Simulation summary

PBEsol gives SnSi$_{2}$Ge$_{3}$ in Imm2 (remark: without LO-TO splitting) a highest zone-center phonon of 396 cm-1.
PET-OMAD-S (machine-learned potential) gives GaAl$_{5}$Sb$_{6}$ in C222 (remark: without LO-TO splitting) a highest zone-center phonon of 334 cm-1.
rVV10 predicts that Hf$_{3}$S$_{3}$Se$_{2}$Te in R3 (remark: without LO-TO splitting) has a highest zone-center phonon of 282 cm-1.
r²SCAN predicts that CsInO2 in R-3m (remark: without LO-TO splitting) has a highest zone-center phonon of 461 cm-1.
MACE-MPA-0 (machine-learned potential) gives Cs$_{2}$Hg$_{3}$Hf$_{2}$S$_{8}$ in P$\bar{1}$ (remark: without LO-TO splitting) a highest zone-center phonon of 359 cm-1.
PET-MAD-S 1.6 (machine-learned potential) predicts that Sr2CdSb2 in Cmc21 (+1% uniaxial strain along [001], other dimensions held) (remark: without LO-TO splitting) has a highest zone-center phonon of 157 cm-1.
r²SCAN gives Ir2Ni in P-3m1 (+1% uniaxial strain along [11-20]) (remark: without LO-TO splitting) a highest zone-center phonon of 264 cm-1.
HSE06 predicts that C15 TiCr$_{2}$ (remark: without LO-TO splitting) has a highest zone-center phonon of 409 cm-1.